Simulation summary

crystal, space group, functional, remark, electron effective mass m* [mₑ]
CsRbLi2Se2, No. 99, OFR2, -, 0.29
P4Se4Br3Cl, No. 8, rVV10, -, 0.50
Pb3ZnSe4, No. 121, MS-B86bl, -, 0.56
Ca2SiGeO6, No. 225, r2SCAN+D3(BJ), -, 0.32
Y4GaN5, No. 12, r2SCAN, -, 0.30
ordered GaP0.2As0.8, No. 119, TM, -, 0.07
Ag4HF3, No. 221, LDA, -, 0.37
RbCu3TeSe, No. 156, PBEsol, -, 0.35
BeCdZn2Te4, No. 160, PBEsol, -, 0.10
Cs5RbCl2Br4, No. 12, vdW-DF2, -, 0.38
HgCd3SeTe3, P3m1, TASK, -, 0.09
Rb5LiSOTe, No. 99, PBEsol, -, 0.35
HfTi2Ru3Al6, Imm2, MGGAC, doubtful, 0.42
La4C4S3O, No. 8, LDA, -, 2.42
Ca4AsSe2Cl, I4/mmm, vdW-DF, doubtful, 0.47
TiGe3C4, No. 160, SCAN+rVV10, -, 0.67